{"formula": "tungsten aluminum oxide WAlO₄", "sg": "C2/m, #12", "case": "cobalt substitutional on aluminum, 25% Co", "xc": "PBEsol+SOC", "computed gap between filled and empty levels [eV]": 0.000}
{"formula": "Au2GaSn2", "sg": "Cmc21", "xc": "PBEsol", "bulk modulus [GPa]": 71}
{"formula": "francium osmium fluoride FrOsF₆", "sg": "R3̄, #148", "case": "neutral vacancy on the fluorine sublattice, 24-atom cell, from the pure elements", "xc": "HSE06", "remark": "doubtful: it includes the strain energy of another functional's geometry", "defect formation energy [eV]": 4.07}
{"formula": "LuAlB2O6", "sg": "R-3", "case": "Cl substituting for O, 1 in 24", "xc": "PBE0-1/3", "remark": "doubtful", "computed widest gap near the Fermi level [eV]": 4.189}